Calculated properties

formula; space group; system; theory; remark; result; measured
inverse Heusler Mn2RuSi; F-43m; (110) surface, 4.1 Å film; LDA; -; work function 4.4 eV; -
ordered Ge0.5Si0.5O2; #65; neutral Si vacancy defect, supercell size: 48 atoms, reference: pure elements; PBEsol; -; formation energy 14.5 eV; -
As2 Zr1; #62; neutral As vacancy defect (7-fold site), supercell size: 24 atoms, chemical potential limit: As-rich; PET-MAD-S 1.6 (machine-learned potential); -; formation energy 2.3 eV; -
Bi1 Sb5 Te9; #8; sheet, number of layers: 1; PBE+D3(BJ); -; electron affinity 4.2 eV; -
Be1 C1 Ge1 Te1; #24; neutral Be vacancy defect, +3% biaxial epitaxial strain on (010) (ordered-phase indexing), 32-atom simulation cell; PBEsol; doubtful: the average over energy may be far from the value at the Fermi level itself, and can even change the other way; density of states within about 0.4 eV of the Fermi level 0.240 states/eV per atom; -
sphalerite-type CdSe; -; (110) face, 13.1 Å slab; PBE+D3(BJ); -; electron affinity 4.6 eV; CdSe (P63mc): electron affinity = 4.95 eV (approximate value)
ordered Ga0.75Al0.25N; #156; C incorporated on the N sublattice (site 1 of 4), on 1 of 16 sublattice sites; PBEsol; -; "lattice constant a 3.163 Å; lattice constant c 10.36 Å; mean distance from the doped site to its 4 nearest neighbours 1.957 Å; change in volume per atom 0.788 %"; -
C5 Mo2 Ta1 W2; #156; Nb incorporated on the W sublattice (site 1 of 2), on 1 of 8 sublattice sites; PET-OMAD-S (machine-learned potential); -; substitution energy 0.0 eV; -
Ge; -; (001) face, slab thickness 7.1 Å, H-passivated; PET-OMat-S (machine-learned potential); -; surface energy relative to the bulk and H2 molecules 0.469 J/m²; -
NbCo2; I41/amd; Mn substituting for Co, under -1% of biaxial strain in the (001) plane, 25% Mn; PBE; -; "density of states within about 0.4 eV of the Fermi level 1.297 states/eV per atom; spin polarisation near the Fermi level 5.33 %; net spin moment of the cell 1.99 μB; largest spin moment on one atom 1.728 μB"; -
As2 In3 P1; #156; (11-20) face, 4.3 Å slab; PBE; -; ionization energy 5.2 eV; -
ordered TaAs0.5P0.5; #44; (010) face, 3.4 Å slab; CHGNet 0.3.0 (machine-learned potential); -; surface energy 1.4 J/m²; -
PdAuSn8; C222; -; PET-MAD-S 1.6 (machine-learned potential); -; formation energy -0.1 eV per atom; -
Heusler MnRh2Ge; Fm-3m; (110) surface, 8.5 Å film; PW91; -; "density of states within about 0.2 eV of the Fermi level 0.559 states/eV per atom; spin polarisation near the Fermi level 22.90 %; largest spin moment on one atom 4.198 μB"; -
Sb1 Y1; #216; -; PBE0@PBE; -; "calculated widest gap near the Fermi level 2.857 eV; calculated gap between filled and empty levels 2.857 eV"; -
Ge1 Ni1 Pd1 Si1; #4; (001) face, 16.7 Å slab; PBEsol; -; work function 4.6 eV; -
Al1 N5 Sc3 Y1; #8; neutral Sc vacancy defect (site 3 of 3), cell size N_atoms = 50; r²SCAN+rVV10; doubtful: the moment doesn't fit the electron count, so bands are partly filled on this k-mesh; "net spin moment of the cell 1.685 μB; largest spin moment on one atom 0.452 μB"; -
GeSi3O8; Cmmm; -; PBE0@PBE; -; "calculated widest gap near the Fermi level 6.839 eV; calculated gap between filled and empty levels 6.839 eV"; -
Cl1 Cu2 N2 Sc1; #187; -; PBEsol; -; calculated band gap 0.0 eV; -
F4 Pb1; #139; sheet, thickness of 3 layers; r²SCAN+D3(BJ); -; ionization energy 11.2 eV; -
Ge2 Si2 Ti3 V1; #47; In incorporated on the Ge sublattice, on 1 of 8 sublattice sites; PBE; -; density of states within about 0.4 eV of the Fermi level 0.705 states/eV per atom; -
TaGe2; P6222; (0001) surface, 6.7 Å film; r2SCAN; doubtful: it includes the strain energy of another functional's geometry; surface energy 1.9 J/m²; -
O2 Si1; #181; -; TASK; doubtful; hole mass (harmonic mean over directions) 3.879 m_e; -
ordered CsZnCl1.5Br1.5; #187; -; PBE; -; formation energy -1.4 eV per atom; -
Al1 In1 N1 Sb1; #156; (11-20) face, 7.8 Å slab; PBEsol; -; surface energy 0.2 J/m²; -
ordered Ga0.6Al0.4Sb; #119; (100) face, 8.8 Å slab; PBE+D3(BJ); -; ionization energy 4.5 eV; -
Cr2 S4 Ti1; #12; (001) face, 15.8 Å slab; AM05; -; "density of states within about 0.2 eV of the Fermi level 0.648 states/eV per atom; spin polarisation near the Fermi level 21.70 %; largest spin moment on one atom 2.571 μB"; -
O4 Si1 Ti1; #65; (100) face, 12.6 Å slab; PBEsol+U; -; electron affinity 5.9 eV; -
Bi1 S3 Sb1; #8; -; PET-OMAD-S+D3(BJ) (machine-learned potential); -; volume 22 Å³ per atom; -
rock-salt RbBr; -; neutral Rb vacancy defect, cell size N_atoms = 32; PBE; -; largest spin moment on one atom 0.083 μB; -
LaTaO4; Cmc21; (010) surface, 22.5 Å film; PBE; -; electron affinity 2.8 eV; -
Pt2Li3AgH4; C2; -; PBEsol; -; density of states within about 0.4 eV of the Fermi level 0.122 states/eV per atom; -